Computed values

With r²SCAN, we obtain for the (100) surface of MgCd4O5 (space group I4/m) a specific surface energy of 1.0 J/m2.